Calculated properties

- AlRhF6 (space group R-3), -1.5% uniaxial strain along [1-100]: r2SCAN mean strain normal to the load axis 0.249 %
- GeSi5 (space group I-4m2), -3% uniaxial strain along [110]: r2SCAN mean strain normal to the load axis 0.849 %